Calculated properties

[LAK on r2SCAN geometries] low-density a-InGaZnO4 (ρ = 4.75 g/cm³), In atom (with a share of the trapped electrons; neighbours O at 2.13, 2.16, 2.16 and 2.20 Å; nearest metal In at 2.84 Å; 1.89 Å from the defect) at an O vacancy holding one H (charge -1; as H on metal; the missing O was bonded to 3 In; nearest metals In at 1.6 Å, In at 1.9 Å, In at 2.1 Å, Zn at 3.0 Å and Zn at 3.3 Å) (remark: such values missed their lab check, which had only other elements; a learned potential made the glass; it may ionize in a larger cell; metals trap two of the electrons, and in HSE06 such forms are almost never as stable as charge +1; the sign means little, as η is near 1): quadrupole coupling C_Q of ¹¹⁵In = -133 MHz, field-gradient asymmetry η = 0.95